First-principles data

1. Ti on Mo's site in free-standing monolayer 2H-MoSe2: rev-vdW-DF2 (remark: a lower bound, as the guest's own compounds aren't counted; not checked against measurements) formation enthalpy of the neutral defect, ΔHf(q = 0), Mo-rich, Ti chemical potential set by hcp Ti -0.23 eV, formation enthalpy of the neutral defect, ΔHf(q = 0), Se-rich, Ti chemical potential set by hcp Ti -2.08 eV
2. Se-for-N substitution in a suspended h-BN monolayer: r2SCAN+rVV10 (remark: depends on the cell's size; not checked against measurements) formation energy when neutral (from solid Se and N2 gas) 5.75 eV
3. Sb-for-In substitution in a freestanding monolayer of InSe: HSE06 (remark: not checked against measurements) neutral formation energy referenced to solid Sb and solid In 2.16 eV
4. C_Se in free-standing monolayer 2H-WSe2: r2SCAN+rVV10 (remark: a lower bound, as the guest's own compounds aren't counted; not checked against measurements) neutral-defect formation energy (tungsten-rich, C from graphite) 2.29 eV, neutral-defect formation energy (selenium-rich, C from graphite) 3.11 eV
5. I_S in free-standing monolayer 2H-WS2: HSE06 (remark: a lower bound, as the guest's own compounds aren't counted; not checked against measurements) zero-charge defect formation energy, tungsten-rich growth conditions, solid I as reference phase 1.52 eV, zero-charge defect formation energy, sulfur-rich growth conditions, solid I as reference phase 2.89 eV
6. substrate-free 1L 2H-MoS2 containing an intralayer C interstitial: r2SCAN+rVV10 (remark: the same atoms are lower as another defect; not checked against measurements) formation energy when neutral (from graphite) 4.95 eV
7. F adatom on freestanding monolayer 1T-ZrSe2: rev-vdW-DF2 (remark: depends on the cell's size; not checked against measurements) neutral-state formation energy with gaseous F2 as the reference phase -2.44 eV
8. Pd substituting for Pt in free-standing monolayer 1T-PtS2: r2SCAN+rVV10 (remark: a lower bound, as the guest's own compounds aren't counted; not checked against measurements) neutral defect formation energy (Pt-rich, Pd from fcc Pd) 0.60 eV, neutral defect formation energy (S-rich, Pd from fcc Pd) -0.50 eV
9. OH on Se's site in free-standing monolayer GaSe: r2SCAN+rVV10 (remark: not checked against measurements) formation energy when neutral (from O2 gas, H2 gas and solid Se) -0.41 eV
10. sulfur substituting for tin in a free-standing black-phosphorus-like puckered SnS monolayer: r2SCAN+rVV10 (remark: the same atoms are lower as another defect; not checked against measurements) formation energy when neutral (from α-S and α-Sn) 1.85 eV, formation energy in charge state 0 with the chemical potentials at the Sn-rich limit 2.62 eV, formation energy in charge state 0 with the chemical potentials at the S-rich limit 1.08 eV
11. germanium substituting for tin in a free-standing black-phosphorus-like puckered SnSe monolayer: HSE06 (remark: a lower bound, as the guest's own compounds aren't counted; not checked against measurements) formation energy of the neutral defect under Sn-rich conditions, with μ_Ge referenced to diamond-structure Ge 0.46 eV, formation energy of the neutral defect under Se-rich conditions, with μ_Ge referenced to diamond-structure Ge -0.32 eV
12. Sn-for-Ga substitution in a freestanding monolayer of GaS: HSE06 (remark: not checked against measurements) formation energy when neutral (from α-Sn and solid Ga) 2.16 eV
13. Ti substituting for Pt in free-standing monolayer 1T-PtSe2: r2SCAN+rVV10 (remark: not checked against measurements) formation energy when neutral (from hcp Ti and fcc Pt) -2.12 eV
14. indium substituting for germanium in a free-standing black-phosphorus-like puckered GeSe monolayer: HSE06 (remark: not checked against measurements) formation energy when neutral (from solid In and diamond-structure Ge) 0.00 eV
15. substitutional vanadium at the Mo site with an adjacent H adatom in free-standing monolayer 2H-MoTe2: HSE06 (remark: the same atoms are lower as another defect; a hybrid suits the metal reservoir poorly; not checked against measurements) formation energy when neutral (from bcc V, H2 gas and bcc Mo) 0.60 eV
16. interstitial Zr inside the layer in free-standing monolayer 1T-ZrS2: HSE06 (remark: depends on the cell's size; the same atoms are lower as another defect; not checked against measurements) charge-neutral formation energy, hcp Zr reference 0.89 eV, formation energy in charge state 0 with the chemical potentials at the Zr-rich limit 0.89 eV, formation energy in charge state 0 with the chemical potentials at the S-rich limit 6.19 eV
17. N substituting for S in free-standing monolayer 1T-SnS2: r2SCAN+rVV10 (remark: a lower bound, as the guest's own compounds aren't counted; not checked against measurements) ΔEf, neutral charge state, Sn-rich, N supplied by N2 gas 2.03 eV, ΔEf, neutral charge state, S-rich, N supplied by N2 gas 2.72 eV
18. vanadium on Hf's site beside a vacancy of S in free-standing monolayer 1T-HfS2: r2SCAN+rVV10 (remark: a lower bound, as the guest's own compounds aren't counted; not checked against measurements) defect formation energy in the neutral charge state, Hf-rich limit, bulk bcc V as the V reservoir 2.27 eV, defect formation energy in the neutral charge state, S-rich limit, bulk bcc V as the V reservoir -0.33 eV